rev-vdW-DF2 predicts that the reaction RhCp(CO)2* → RhCp(CO)* + CO* on Rh(100) has a Rh–C distance in the transition state, breaking bond of 2.53 Å, an abs(ν_imag) at the TS, rigid slab of 198 1/cm, a total net Bader charge of the adsorbed species in the TS geometry of -0.64 e and a ΔE_ZPE‡ for the forward reaction of -0.02 eV.